DFT results

Crystal	Space group	Theory	Result
orthorhombic CsCoFeO4	P2221, orthorhombic	r2SCAN+U	mass per unit volume 3.69 g/cm^3; E_hull (compound itself excluded from the hull) 106 meV per atom
NbOsAs	Pnma	DFT-PBE	mass per unit volume 12.57 g/cm^3; E_hull (compound itself excluded from the hull) 231 meV per atom; E_coh per atom 6.35 eV/atom; N(EF) 0.38 per eV per atom
cubic TaGa4	F-43m, cubic	DFT-r2SCAN	mass per unit volume 8.69 g/cm^3; E_coh per atom 3.90 eV/atom; N(EF) 0.39 per eV per atom
monoclinic SrMn4O5	C2, monoclinic	r2SCAN+U	mass per unit volume 4.47 g/cm^3; E_hull (compound itself excluded from the hull) 59 meV per atom
tetragonal HfONH	I4/m, tetragonal	r2SCAN+D4	mass per unit volume 7.15 g/cm^3; E_hull (compound itself excluded from the hull) 56 meV per atom
CsTiF4	P4/nmm	DFT-r2SCAN	mass per unit volume 4.14 g/cm^3; E_hull (compound itself excluded from the hull) -34 meV per atom; E_coh per atom 5.01 eV/atom
monoclinic Cu2WO4	P2/c, monoclinic	r2SCAN+rVV10	mass per unit volume 7.33 g/cm^3; E_hull (compound itself excluded from the hull) 47 meV per atom; E_coh per atom 5.53 eV/atom
tetragonal La2RhTl8	P4/mmm, tetragonal	DFT-r2SCAN	mass per unit volume 11.28 g/cm^3; E_hull (compound itself excluded from the hull) -3 meV per atom; E_coh per atom 3.07 eV/atom; N(EF) 0.44 per eV per atom